Mo(C6H6)* on a-Al2O3 (7.2 OH/nm², formed via Mo(C6H6)2 → Mo(C6H6)* + C6H6), reaction Mo(C6H6)* + H2 → Mo(H2)* + C6H6 (with the co-reactant's H-H bond parted), 1.11 nm² cell by optB88-vdW//r2SCAN+rVV10 (remark: not checked against measurements; its electronic state is in doubt; one patch of a glass that a learned potential made; the adsorbed product is no minimum; the precursor's own reaction is doubtful; the slab has a lower form) => reaction energy (from the separated reactants to the adsorbed products) 0.68 eV, desorption energy of the gaseous product 0.80 eV
CF adsorbed on the bare (111) facet of Ir, coverage 0.98 per nm², intact by r2SCAN+rVV10 => net Bader charge on the adsorbate -0.34 e, work function change on adsorption 0.04 eV, magnitude of the adsorbate's Hirshfeld spin moment 0.00 μB
SiO2/Si(110) heterojunction, interface 1 by HSE06 hybrid DFT (remark: one small model of the interface; this method missed its lab check) => valence band offset (VBM of Si less that of amorphous SiO2) 3.53 eV, conduction band offset (CBM of amorphous SiO2 less that of Si) 2.81 eV
gas-phase abstraction pathway from NbF5 + SiCl3 to NbF4 + SiCl3F by ωB97X-D3(BJ) => activation entropy at 298 K and 1 bar (from separated reactants, doublet path) -169.8 J/(mol K), zero-point contribution to the activation enthalpy (from separated reactants, doublet path) 2.0 kJ/mol
indium-doped wurtzite AlN (25% of cation sites), stress-free, one quasi-random Al36In12N48 cell by GGA-PBEsol (remark: the same calculation in r2SCAN+rVV10 missed its lab check) => electromechanical coupling kt² 5.6 %
beryllium-doped wurtzite ZnO (25% of cation sites), (0001) film at +3% biaxial strain, one quasi-random Zn36Be12O48 cell, single domain by DFT-LDA (remark: not checked against measurements) => elastic constant C11 230 GPa, elastic constant C12 113 GPa, elastic constant C13 112 GPa, elastic constant C33 214 GPa, elastic constant C44 57 GPa
bcc-W(110)/Cl/bcc-W(110) with an interfacial Cl areal density of 3.5 nm⁻², listed from the bottom up, close-packed rows parallel by PBEsol with spin–orbit coupling + Landauer transport (remark: the same calculation in r2SCAN missed its lab check on sharp joins of pure metals; an idealized interface; a lower structure may exist) => specific resistance 0.999 fΩ m², mean electron reflection probability 42.7 %, Landauer conductance per area 0.4277 ×10¹⁵ S/m²
anatase TiO2, Al on the Ti site, in the growth that favours it most, with chemical potentials relative to the elements of -6.62 eV for Al and -7.8 eV for Ti by r2SCAN with HSE06 band edges (remark: not checked against measurements) => formation energy with Fermi level at valence band top (charge +3) -0.20 eV, formation energy with Fermi level at valence band top (charge +2) 0.05 eV, formation energy with Fermi level at valence band top (charge -1) 2.74 eV, formation energy with Fermi level in mid gap 0.92 eV
the gas-phase dissociative ionization e⁻ + GeMe2I2 → GeMeI2 + CH3⁺ + 2 e⁻ by PBE0-D3(BJ)//ωB97X-D3(BJ) (remark: not checked against measurements) => thermochemical threshold energy at 0 K 13.08 eV
GaAs (F-43m) with Ge on 1.56% of the As sites (3.4×10²⁰ cm⁻³), periodic array of neutral dopants, at the undoped r2SCAN lattice, no spin-orbit coupling by LAK on r2SCAN geometries (remark: the same calculation in HSE06 missed its lab check) => rise of the absorption edge (undoped host with as many holes in rigid bands) 0.281 eV, optical effective mass (undoped host with as many holes in rigid bands) 0.410 m_e, unscreened plasma energy (undoped host with as many holes in rigid bands) 1.07 eV
C54 TiSi2(001) / one sheet of graphene / C54 TiSi2(001) junction, listed from the bottom up, matched at 1:4:1 surface cells, strained by up to 1.8%, each crystal's close-packed rows turned from the last one's by 29° then 29°, with a the shortest axis and c the longest, taking the sheet's zigzag rows by r2SCAN+rVV10 (remark: the same calculation in r2SCAN missed its lab check; an idealized interface; it has moments that may be an artifact) => work of adhesion (between the graphene and the upper TiSi2) 0.49 J/m²
W at the (21-31) twin boundary in hcp Ru, one solute atom per 0.93 nm² by RPBE (remark: only its sign in r2SCAN was checked against measurements) => Rice-Wang change in the work of separation per solute atom (negative if embrittling) (solute at its most stable site on either fracture surface) -0.14 eV